Calculated properties

formula, space group, system, functional, remark, result
a-SiCN:H with 21 at.% H (modeled as Si46N32C26H28), -, "reaction Si-H + HCl → Si-Cl + H2 of one molecule with one Si-H bond, at one 1.5 Å bond picked as typical, with the attacked Si bonded to H at 1.50, C at 1.82, C at 1.84 and C at 1.88 Å, and the leaving H to 1 Si, at the transition state", r2SCAN+rVV10, the glass is a bond-switching model; other bonds change too, Bader charge of the attacked Si 2.72 e; Bader charge of the leaving H -0.27 e; Bader charge of the molecule's Cl -0.69 e; Bader charge of the transferred H 0.18 e
reaction Cu(CF3C(O)CC(CF3)O)(hfac)* → Cu(hfac)* + CF3C(O)CC(CF3)O* on Al/Cu-terminated θ-CuAl2(101), -, hfac: hexafluoroacetylacetonate, harmonic transition-state theory on optB88-vdW//rev-vdW-DF2, the same calculation in rev-vdW-DF2 missed its lab check on barriers, "log10 of the backward rate constant in s⁻¹ (300 °C, per site at unit coverages) -3.1"
amorphous In-Ga-Zn oxide (In:Ga:Zn = 2:1:1), -, "Ga atom (bonded to 5 O; 3.96 Å from the defect) at interstitial H (charge -1; as a hydroxyl; nearest metals In at 2.4 Å, Ga at 2.5 Å, In at 2.8 Å, In at 2.8 Å and In at 3.2 Å)", LAK on r2SCAN geometries, "such values missed their lab check; a learned potential made the glass; it may ionize in a larger cell; metals trap two of the electrons, and in HSE06 such forms are almost never as stable as charge +1; includes a lasting rearrangement of the glass", quadrupole coupling C_Q of ⁷¹Ga 15.9 MHz
W2C, "P-31m, #162", "vacancy-mediated migration of germanium, on the W sublattice, in a pair with one W vacancy", DFT (r2SCAN), this method missed its lab check, activation energy of diffusion at a fixed vacancy concentration 1.78 eV